Computed values

Within TASK, an N vacancy with added 2 H near the interface of Al2SiO5 on GaN(0001) (1.5 Å into the GaN from interface 1, the Ga face, (0001), of GaN against Al2SiO5) (remark: one site in one model; shallow levels aren't counted; the passivant doesn't stay bonded at the defect; the defect moves or rebonds away from this site; includes a wider rearrangement of the stack; its depth differs with its charge) is found to have a stable charge with the Fermi level at the VBM of GaN of 5 e and a stable charge with the Fermi level at the CBM of GaN of -1 e.
Within HISS, C on N's site near the interface of Si3N4 on the polar faces of GaN (1.4 Å into the GaN from interface 1, the Ga face, (0001), of GaN against Si3N4) (remark: one site in one model; shallow levels aren't counted) is found to have a stable charge with the Fermi level at the VBM of GaN of 1 e and a stable charge with the Fermi level at the CBM of GaN of -1 e.